Calculated properties

With r²SCAN, we obtain for a substitutional Sc impurity at the Nb site (next to 4 Nb and 4 Ti) in Nb3Ti in P4/mmm (Sc doping level: 8.33%) an average DOS within approximately ±0.4 eV of the Fermi level of 1.417 states/eV per atom.
Calculations on SnRu5Hf4(1 1 0) in P4/mmm (9.1 Å slab) with GGA-PBEsol yield a specific surface energy of 2.23 J m⁻².
Calculations on a substitutional Ru impurity at the Rh site (next to 12 Rh) in PdRh3 in P4/mmm (1/24 substitution) with GGA-PBEsol yield a substitution energy of -0.13 eV.
Calculations on the (11-20) surface of TiIrGe in P-6m2 (4.2 Å film) with v2-sregTM yield an average DOS within approximately ±0.2 eV of the Fermi level of 1.015 states/eV per atom.
Calculations on B substituting for C (next to 3 Mo and 3 Ti) in Ti2MoC2Si in P-6m2 (1 in 16) with r²SCAN (remark: doubtful: the cells may differ in a second way, such as a distortion that only some of them made, so their differences needn't come from the stated change) yield an average DOS within approximately ±0.4 eV of the Fermi level of 0.379 states/eV per atom.
Calculations on a substitutional Ge impurity at the As site (site 1 of 2) in Y8SiAs4S3 in R-3m (1/8 substitution) with HSE yield a substitution energy of 1.53 eV.
Calculations on NiIrSi in P4/nmm with LAK yield an average DOS within approximately ±0.4 eV of the Fermi level of 0.805 states/eV per atom.
Calculations on a neutral Ni-on-Pt antisite in ZrPtNi4 in F-43m (24-atom cell) with HSE yield an average DOS within approximately ±0.4 eV of the Fermi level of 0.558 states/eV per atom.
Calculations on the (110) surface of Te in Pm-3m (8.9 Å film) with r²SCAN yield an average DOS within approximately ±0.2 eV of the Fermi level of 0.722 states/eV per atom.
With rVV10, we obtain for VZr2Se6 in C2/m a magnetization M of 0.13 μB/atom.
With PBEsol+D3(BJ)-ATM, we obtain for Cu2UP2(11-20) in P-3m1 (7.7 Å slab) an average DOS within approximately ±0.2 eV of the Fermi level of 0.982 states/eV per atom, a degree of spin polarisation around E_F of 98.54 % and a largest local spin magnetic moment μ_spin of 1.989 μ_B.
Calculations on AuMg3N in Pm-3m with HSEsol yield an average DOS within approximately ±0.4 eV of the Fermi level of 0.264 states/eV per atom.
With GGA-PBEsol, we obtain for W3IrZrHf in R3m an incompressibility of 242 GPa.
With SCAN+rVV10, we obtain for a substitutional Sb impurity at the Se site in Co3Se4 in I41/amd (1/16 substitution) (remark: doubtful: it includes the strain energy of another functional's geometry) a substitution energy of 0.96 eV.
Calculations on Sn3InAl4Cu4Sc4 in Immm with GGA-PBEsol yield an incompressibility of 93 GPa.
Calculations on the (100) surface of FrLiHgSe2 in I-4m2 (8.8 Å film) with GGA-PBEsol yield an ionisation energy of 4.96 eV.
Calculations on a substitutional Pb impurity at the Hg site in cinnabar-type HgSe (1/12 substitution) with optB88-vdW (remark: doubtful: it includes the strain energy of another functional's geometry) yield a substitution energy of -0.52 eV.
Calculations on a two-dimensional structure of AsSe2 in C2/m (2 ML) with GLLB-SC yield a theoretical energy gap of 1.41 eV.
Calculations on LaRhGa in P63/mmc with PET-OMAD-S (machine-learned potential) (remark: doubtful: it relaxed to a cell whose proportions differ from the given one's by over 8%) yield a min. optical phonon freq. at Γ (imag. as negative) of 45.86 cm^-1.
Calculations on W substituting for Nb in NbAu2 in P6/mmm (1 in 9) with MACE-MPA-0 (machine-learned potential) yield a substitution energy of 1.90 eV.
Calculations on Sb substituting for Zr in ZrS2 in P63mc (1 in 8) with rVV10 (remark: doubtful: the moment doesn't fit the electron count, so bands are partly filled on this k-mesh) yield a total spin magnetic moment of the cell of 0.556 μ_B and a largest local spin magnetic moment μ_spin of 0.070 μ_B.
With GGA-PBEsol, we obtain for a neutral Rh-on-Mg antisite (site 1 of 2) in Rh4FeMg2Ge in P4/mmm (32-atom supercell) an average DOS within approximately ±0.4 eV of the Fermi level of 0.457 states/eV per atom, a degree of spin polarisation around E_F of -8.45 %, a total spin magnetic moment of the cell of 17.41 μ_B and a largest local spin magnetic moment μ_spin of 3.313 μ_B.
Calculations on a substitutional Sb impurity at the Te site (next to 3 Cd and 1 Zn) in Zn3CdSe2Te2 in P3m1 (Sb doping level: 12.5%) with r²SCAN (remark: doubtful: the moment doesn't fit the electron count, so bands are partly filled on this k-mesh) yield a total spin magnetic moment of the cell of 0.556 μ_B and a largest local spin magnetic moment μ_spin of 0.146 μ_B.
Calculations on Ni substituting for Cu (next to 12 Cu) in AgCu4 in I4/mmm (1 in 20) with HSE yield an average DOS within approximately ±0.4 eV of the Fermi level of 0.239 states/eV per atom.